DFT results

| formula | symmetry | system | method | remark | result |
|---|---|---|---|---|---|
| Cd1 Ga1 P1 S1 | R3m | S on the P site (SP) | r2SCAN with HSE06 band edges | - | transition level above valence band (+1/0) 2.11 eV; transition level below conduction band (+1/0) 0.02 eV |
| S1 Sb2 Te2 | R-3m | substitutional Sn impurity at the Sb site (SnSb) | r2SCAN+rVV10 with HSE06 band edges | - | transition level above valence band (0/-1) 0.00 eV; transition level below conduction band (0/-1) 0.46 eV |
| thortveitite-type Mn2P2O7(010) surface | - | terminated by Mn over 2 O, from the bulk band edges | HSE06 hybrid DFT | - | ionization potential 6.5 eV |
| La2ScCrS6 | P21/c | (001) surface, ending in half a plane of La2S2 over 2 S, ScCr, 2 S and La2S2 | r2SCAN meta-GGA | - | empty surface states below conduction bottom 0.22 eV; tensile surface stress averaged over directions 0.5 N/m |
| B2 Co3 Tb1(11-20) surface | P6/mmm | terminated by 2 Co over TbCoB2 | r2SCAN meta-GGA | - | work function 4.2 eV |
| Nb2 O5(010) surface | P1 | terminated by O (out of NbO) over Nb (out of NbO2), 2 O (out of NbO2), Nb (out of NbO) and 2 O | r2SCAN meta-GGA | - | mean surface energy 0.76 J/m²; filled surface states above valence top 0.23 eV; mean tensile surface stress averaged over directions 3.5 N/m |
| Lu2 O7 Si2 | C2/m | Si self-interstitial (Si_i) | r2SCAN with HSE06 band edges | further charges may be stable | transition level above valence band (0/-2) 5.26 eV; transition level below conduction band (0/-2) 1.27 eV |
| F1 Na5 O16 Pr4 Si4 | I-4 | substitutional Zr impurity at the Pr site (ZrPr), in the growth that favours it most | r2SCAN with HSE06 band edges | further charges may be stable | formation energy with Fermi level at valence band top (charge +1) -3.40 eV; formation energy with Fermi level at valence band top (charge 0) 1.91 eV; formation energy with Fermi level at valence band top (charge -1) 8.55 eV |
| Ca1 Pd2 Si2(101) surface | I4/mmm | terminated by Ca over Pd and, on the other side, terminated by Pd over Si | r2SCAN meta-GGA | - | mean surface energy 1.28 J/m²; mean tensile surface stress averaged over directions 0.7 N/m |
| C1 N4 Si2 | Aea2 | substitutional Zr impurity at the C site (ZrC) | HSE06 hybrid DFT | - | zero phonon line (electron capture at charge +1) 3.99 eV; relaxation energy (electron capture at charge +1) 1.17 eV; emission peak if radiative (electron capture at charge +1) 2.82 eV; emission width at 300 K (electron capture at charge +1) 0.73 eV |
| F3 O4 P1 Sn3(11-20) surface | R3 | terminated by Sn over F and, on the other side, terminated by F over Sn | r2SCAN meta-GGA | - | mean surface energy 0.18 J/m²; mean tensile surface stress averaged over directions -0.1 N/m |
| AlAsO4 | P3121 | Cl on O's site, site 6c at 0.12 0.71 0.79, in the growth that favours it most | r2SCAN with HSE06 band edges | - | formation energy with Fermi level in mid gap 1.74 eV |
| monoclinic HfO2 | P2_1/c | Sc–vacancy complex (ScHf–VO) | HSE06 hybrid DFT | the host may rearrange around Sc_Hf(+1) | binding energy (positive if they attract) (Fermi level at the host's own trapped hole's level) 0.42 eV |
| Ru2Ge3 | Pbcn | Ga on Ge's site, site 8d at 0.17 0.07 0.59, in the growth that favours it most | r2SCAN with HSE06 band edges | - | formation energy with Fermi level at valence band top (charge 0) 0.17 eV; formation energy with Fermi level at valence band top (charge -1) 0.17 eV |
| 4H-SiC | - | B–F complex (B_Si–F_i) | r2SCAN meta-GGA | B_Si–F_i can rearrange into a lower defect; at or just beyond a band edge in HSE06 | transition level above valence band (+1/0) -0.21 eV |
| BaAl4S7 | Pmn21 | (110) surface, ending in Al over S | r2SCAN meta-GGA | - | filled surface states above valence top 0.72 eV; tensile surface stress averaged over directions 0.4 N/m |
| SnxGe1−xO2 (x = 0.5) | P4_2/mnm | randomly mixed alloy | r2SCAN meta-GGA | - | volume 11 Å³/atom |
| HgBeSe2 | I-42d | (101) surface, ending in half a plane of Se over Hg, from the bulk band edges | r2SCAN meta-GGA | - | electron affinity 4.8 eV |
| pyrochlore Sc2Si2O7 | Fd-3m | interstitial H (H_i) | HSE06 hybrid DFT | - | transition level above valence band (+1/-1) 3.96 eV; transition level below conduction band (+1/-1) 1.72 eV |
| Fe3 O12 P3 Sr1(010) surface | Imma | terminated by half a layer of O over half a layer of SrPO2, half a layer of O and FeO2, from the bulk band edges | r2SCAN+U | - | ionization potential 6.2 eV |
| CuxAg1−xAlS2 (x = 0.125) | I-42d | randomly mixed alloy | HSE06 hybrid DFT | - | calculated band gap with spin-orbit coupling 2.98 eV |
| HfZrO4 | Pc | Al on Hf's site next to Y on Zr's site, an ordered alloy | r2SCAN meta-GGA | the host may rearrange around Al_Hf–Y_Zr(0) | metastable transition level above valence band (0/-1) 0.66 eV |
| Ba4TiSb4 | P42/nmc | Sn on Sb's site | r2SCAN+rVV10 with HSE06 band edges | - | zero phonon line (hole capture at charge -1) 0.65 eV; relaxation energy (hole capture at charge -1) 0.18 eV; mean phonon energy (hole capture at charge -1) 20 meV; lower bound on the Huang Rhys factor (hole capture at charge -1) 8.8; classical barrier to nonradiative capture (hole capture at charge -1) 0.31 eV; emission peak if radiative (hole capture at charge -1) 0.47 eV |
| Mg1 O4 Zn3 | Pmn2_1 | Zn vacancy (VZn), site 2a at 0 0.83 0.5 | r2SCAN with HSE06 band edges | - | unpaired electrons (charge -1) 1; unpaired electrons (charge -2) 0.00 |
| Ag2 La1 Si2(001) surface | I4/mmm | terminated by half a layer of Ag over Si | r2SCAN meta-GGA | - | tensile surface stress averaged over directions -0.2 N/m |
| Co3 Cr4 O24 P6(010) surface | P-1 | terminated by O (out of CrO3) over CrO2 (out of CrO3) and P, from the bulk band edges | r2SCAN+U | - | ionization potential 6.9 eV |
| diamond cubic Si | Fd-3m | Ga on Si's site next to interstitial Cu | HSE06 hybrid DFT | - | net spin moment (charge 0) 0 μB |
| Bi2 O6 Te1 | Cmce | O vacancy (VO), site 8e at 0.25 0.25 0.25, in equilibrium with the phases into which the crystal would decompose | r2SCAN with HSE06 band edges | By its imaginary polar vibration the perfect crystal would distort at 0 K, and these numbers are for the undistorted form | formation energy with Fermi level in mid gap 0.51 eV |
| C12H16CuN4O4(011) surface | P2_1/c | terminated by H over 4 H (out of CH4), C (out of CH4) and C2H | r2SCAN+rVV10 | - | calculated gap at face 1.32 eV |
| two-layer pseudowollastonite (CaSiO3) | C2/c | O vacancy (VO), site 8f at 0.23 0.4 0.39 | HSE06 hybrid DFT | further charges may be stable | transition level above valence band (+1/0) 3.03 eV; transition level below conduction band (+1/0) 3.51 eV |
| orthorhombic BaZn2As2 | - | Zn self-interstitial (Zn_i) | r2SCAN with HSE06 band edges | further charges may be stable | unpaired electrons (charge +2) 0.00; unpaired electrons (charge +1) 1 |
| Cd1 Cl8 La2 | C2/m | - | r2SCAN+rVV10 | - | formation energy -2.4 eV/atom |